Compound, Case, Theory, Remark, Result
unsupported 3-cation-layer HfO2 (210) slab cleaved from the antipolar Pbca phase, "indices based on a 10.0 × 5.2 × 5.0 Å unit cell, bare surfaces", r2SCAN+rVV10, this method missed its lab check; it may have no barrier to the lower form; only metastable, interlayer relaxation between cation layers 1 and 2 relative to the bulk (numbered from the surface with the higher vacuum level) 6.1 %; interlayer relaxation between cation layers 2 and 3 relative to the bulk (numbered from the surface with the higher vacuum level) -16.6 %
"freestanding (011)-oriented ZrO2 thin film 8 cation layers thick, cut from the ferroelectric orthorhombic Pca2_1 phase", "polar along c, each face carrying 1 NH in place of 1 O per 38 Å²", r2SCAN+rVV10, not checked against measurements; it may have no barrier to the lower form; only metastable, expansion (+) or contraction (−) of the 1–2 cation layer spacing relative to bulk (numbering starts at the face the polarization points toward) -22.2 %; expansion (+) or contraction (−) of the 2–3 cation layer spacing relative to bulk (numbering starts at the face the polarization points toward) 12.8 %; expansion (+) or contraction (−) of the 3–4 cation layer spacing relative to bulk (numbering starts at the face the polarization points toward) -3.7 %; expansion (+) or contraction (−) of the 4–5 cation layer spacing relative to bulk (numbering starts at the face the polarization points toward) 13.0 %; expansion (+) or contraction (−) of the 5–6 cation layer spacing relative to bulk (numbering starts at the face the polarization points toward) -13.0 %; expansion (+) or contraction (−) of the 6–7 cation layer spacing relative to bulk (numbering starts at the face the polarization points toward) 8.6 %
"slab model of the monoclinic Hf0.5Zr0.5O2 (011) surface (P21/c, free-standing, 8 cation layers)", "alternating Hf/Zr layers, 3 substitution(s) of 2 F for one O per 38 Å² cell on each side", r2SCAN+rVV10, not checked against measurements, "cation layer 1–2 spacing change vs. bulk (layer 1 at surface, avg. of both sides) 4.4 %; cation layer 2–3 spacing change vs. bulk (layer 1 at surface, avg. of both sides) -2.8 %; cation layer 3–4 spacing change vs. bulk (layer 1 at surface, avg. of both sides) 5.7 %; cation layer 4–5 spacing change vs. bulk (layer 1 at surface, avg. of both sides) -3.2 %"
"freestanding (111) film of cubic-phase CeO2 (fluorite, space group Fm-3m) with a thickness of 6 cation layers", "clean surface, 1×2 supercell", r2SCAN+rVV10, this method missed its lab check, "cation layer 1–2 spacing change vs. bulk (layer 1 at surface, avg. of both sides) -0.7 %; cation layer 2–3 spacing change vs. bulk (layer 1 at surface, avg. of both sides) 0.0 %; cation layer 3–4 spacing change vs. bulk (layer 1 at surface, avg. of both sides) 0.0 %"